- δ-AuSn (P63/mmc), -0.5% uniaxial strain along [11-20]: PBEsol density of states within about 0.2 eV of the Fermi level 0.321 states/eV per atom, mean Fermi velocity 11.41 10⁵ m/s, Drude plasma energy (mean over directions) 7.375 eV, resistivity times mean free path, ρλ (mean over directions) 10.82 10⁻¹⁶ Ω m²
- LiSr2AgO4 (P4/mmm), +3% uniaxial strain along [001], other dimensions held: HSEsol lowest optical phonon at the zone centre (negative if imaginary) 88.40 cm⁻¹